{"compound": "disilicon dinitride oxide", "space_group": "Cmc21, orthorhombic", "system": "complex of N-site C and Si-site B, charge -1, spin 1/2, about C1 symmetry", "method": "DD-PBE0 on HSE06 geometries", "total net spin on boron atoms [electrons]": 0.00, "total net spin on carbon atoms [electrons]": 0.80, "total net spin on nitrogen atoms [electrons]": 0.07, "total net spin on oxygen atoms [electrons]": 0.07, "total net spin on silicon atoms [electrons]": 0.06}
{"compound": "α-gallium(III) nitride", "system": "complex of F in an interstitial position and Ga-site B, charge 0, spin 1/2, about Cs symmetry", "method": "r2SCAN on HSE06 geometries", "total net spin on boron atoms [electrons]": 0.01, "total net spin on fluorine atoms [electrons]": 0.06, "total net spin on gallium atoms [electrons]": 0.00, "total net spin on nitrogen atoms [electrons]": 0.92}